Calculated properties

1. WRuAl (Cmcm): r²SCAN plasma energy ħω_p 4.48 eV, √⟨v_F²⟩ 5.32 ×10⁵ m/s, resistivity–mean free path product (ρλ) 14.8 ×10⁻¹⁶ Ω m², lowest free-carrier plasma energy 2.63 eV, max. plasma freq. 5.79 eV, product of bulk resistivity and mean free path (ρ$_{0λ}$) along the optimal axis 10.9 ×10⁻¹⁶ Ω m²
2. Nb2Te6I (P21/c): HSE calculated electronic band gap 1.03 eV
3. Hf$_3$Zr$_6$N (Cmc2$_1$): r²SCAN resistivity–mean free path product along the worst axis 30.9 ×10⁻¹⁶ Ω m²
4. TiRh$_4$Pt$_4$ (Cm): r²SCAN plasma energy ħω_p 3.79 eV, √⟨v_F²⟩ 2.83 ×10⁵ m/s, resistivity–mean free path product (ρλ) 10.8 ×10⁻¹⁶ Ω m², lowest free-carrier plasma energy 3.56 eV, max. plasma freq. 4.14 eV, product of bulk resistivity and mean free path (ρ$_{0λ}$) along the optimal axis 9.30 ×10⁻¹⁶ Ω m²
5. MnNiPd$_{14}$ (P4/mmm): r²SCAN average Bader volume of Mn 10.5 Å^3, average Bader volume of Ni 11.2 Å^3, average Bader volume of Pd 15.2 Å^3
6. Ta$_4$Mn$_5$Al (P4/mmm): r²SCAN spectral reflectance R(λ) at 450 nm 54 %, spectral reflectance R(λ) at 550 nm 56 %, spectral reflectance R(λ) at 633 nm 56 %, spectral reflectance R(λ) at 650 nm 57 %
7. SrPd$_2$Sn$_3$ (C2/m): r²SCAN N(E$_F$) including spin-orbit coupling 0.33 per eV per atom
8. ScZrTe$_2$ (P4mm): r2SCAN+rVV10 nearest-neighbour Sc–Te distance 2.91 Å, nearest-neighbour Zr–Te distance 2.93 Å
9. RhSbTe4 (P2/m): r2SCAN+rVV10 spectral reflectance R(λ) at 450 nm 65 %, spectral reflectance R(λ) at 550 nm 64 %, spectral reflectance R(λ) at 633 nm 62 %, spectral reflectance R(λ) at 650 nm 62 %
10. Ba4HfIr3O12 (R-3m), 193Ir Mössbauer spectrum: r²SCAN site-averaged isomer shift δ$_{IS}$ (rel. to Ir metal) -0.93 mm/s
11. La$_2$RhIrSn$_4$ (Amm2): r²SCAN nearest-neighbour Rh–Sn distance 2.55 Å, nearest-neighbour Ir–Sn distance 2.56 Å, nearest-neighbour La–Sn distance 3.44 Å
12. Y2Pd3AgSn4 (P-4m2): r²SCAN density of electronic states at ε$_F$ 0.41 per eV per atom
13. Heusler Ni$_2$MnSi: r²SCAN small-sphere absorption in water over the 400–700 nm range 17 μm²/μm³, small-sphere absorption in water over the 700–1350 nm range 11 μm²/μm³
14. Sc4Pt2Ga (R-3m): r²SCAN interband imaginary permittivity ε″ at 3 eV 9.2, interband imaginary permittivity ε″ at 5 eV 11
15. LaMgPt2Ga2 (P-3m1): r²SCAN magnitude of C$_Q$(Mg) 2.19 MHz, highest pure quadrupole resonance frequency of magnesium 0.657 MHz, electric field gradient V$_{zz}$ at Ga 8.67 ×10²¹ V/m², electric field gradient asymmetry η at the gallium nucleus 0.00, magnitude of C$_Q$(Ga) 35.8 MHz, highest pure quadrupole resonance frequency of gallium 17.9 MHz
16. NiPtSi$_2$ (P4mm): r²SCAN incompressibility 186 GPa
17. TiV$_4$Cr (P4/mmm): r²SCAN small-sphere absorption in water over the 400–700 nm range 10 μm²/μm³, small-sphere absorption in water over the 700–1350 nm range 4.6 μm²/μm³
18. BaMg$_{12}$Au$_6$ (R-3m): r²SCAN nearest-neighbour Mg–Au distance 2.70 Å, nearest-neighbour Ba–Mg distance 3.92 Å
19. SrMg$_2$Ag$_2$Sn$_2$ (R-3m): r²SCAN electric field gradient V$_{zz}$ at Sr 0.18 ×10²¹ V/m², electric field gradient asymmetry η at the strontium nucleus 0.00, magnitude of C$_Q$(Sr) 1.36 MHz, highest pure quadrupole resonance frequency of strontium 0.227 MHz, electric field gradient V$_{zz}$ at Mg 0.36 ×10²¹ V/m², electric field gradient asymmetry η at the magnesium nucleus 0.00
20. Sc3Ge2S (Immm): r²SCAN stiffness coefficient c$_{11}$ 107 GPa, stiffness coefficient c$_{12}$ 37.7 GPa, stiffness coefficient c$_{13}$ 106 GPa, stiffness coefficient c$_{22}$ 189 GPa, stiffness coefficient c$_{23}$ 24.9 GPa, stiffness coefficient c$_{33}$ 146 GPa
21. Si$_2$O$_3$Cl$_2$ (R-3): r2SCAN+rVV10 nearest-neighbour Si–O distance 1.61 Å, nearest-neighbour Si–Cl distance 2.01 Å
22. Ba4ScNb3O12 (Im-3m): r²SCAN formation energy -3.26 eV atom⁻¹
23. scrutinyite (lead(IV) oxide): HSE06 with spin–orbit coupling maximum hole effective mass over all directions 20 m₀, hole DOS mass m$_{dh}$ 2.1 m₀, effective valence band density of states (300 K) 7.7e+19 cm^-3
24. Heusler Co$_2$ZnGe: r²SCAN highest spin moment in any atom-centred sphere 0.76 μ_B